DFT results

We ran DFT-HSE06 on interstitial N in monoclinic HfO2 (space group P21/c) (net spin 1 μB at charge -2 and 0 μB at charge -3) (remark: one charge is never the lowest (negative U); the same atoms are lower as another defect; such energies were too low in their lab check) and found that its vertical emission energy for radiative electron capture at charge state -2 is 0.80 eV and its vertical photoionization energy for electron emission from charge state -3 is 4.44 eV.